Bi₂CaS₄ [R3̄m] | LDA | elastic constant C13 30.03 GPa | elastic constant C33 57.90 GPa | elastic constant C44 34.26 GPa | Poisson's ratio (Hill average) 0.241